Calculated properties

Hg₅Sn (R32) by DFT (PBE) => volume 26.8 Å³ per atom
ordered CdS₀.₅Se₀.₅ (P3m1), ε_biax = +1% in the (0001) plane, all other strains zero by PBE+D4 => hole mass (harmonic mean over directions) 0.246 m_e, energy relative to the unstrained cell 2.039 meV/atom, mean in-plane stress, positive in tension 1.169 GPa
Hf₄CP₃ (Pmmm) by MACE-MPA-0 (machine-learned potential) => formation energy -1.13 eV per atom
chalcopyrite AgGaS₂ (I-42d), starting from the I-42d structure by DFT (PBEsol) => lowest optical phonon at the zone centre (negative if imaginary) 33.84 cm⁻¹
Cr3Si-type Mo₃Al by EAM (force field) => volume 16.5 Å³ per atom
CaSnO3 (R3m), at 8 GPa by DFT (LDA) => lattice constant a 5.543 Å, lattice constant c 6.925 Å, density 5.591 g/cm³, mean distance to the nearest neighbour 2.045 Å, shortest distance from O to its first shell of neighbours 1.956 Å, longest distance from O to its first shell of neighbours 2.003 Å [experimental value: CaSnO3 (perovskite type, Pnma) at ambient pressure: density 5.572 g/cm³ (X-ray cell volume)]
ordered PtSe₁.₇₅Te₀.₂₅ (Cm) by LAK => density of states within about 0.4 eV of the Fermi level 0.250 states/eV per atom
TiNbO₄ (I-4m2), +1.6% [110] uniaxial strain by WC => volume 12.2 Å³ per atom
SnSi₁₁ (Cm) by hybrid DFT (HSE06) (remark: doubtful: the step to a band edge, which was taken from another method's bands, may not hold here) => calculated smallest direct gap 0.630 eV
TiSn₃S₈ (R-3m), ε_biax = +2.25% in the (0001) plane, all other strains zero by GLLB-SC => calculated band gap 1.39 eV
Pb3Si (P-4m2) by DFT (PBE) => volume 36.9 Å³ per atom
ordered NbS₁.₅Se₀.₅ (P3m1), P3m1 configuration, 20% heteroatomic pairs by PBE+D3(BJ) => lattice constant a 3.332 Å, lattice constant c 12.08 Å, density 5.160 g/cm³, mean distance to the nearest neighbour 2.486 Å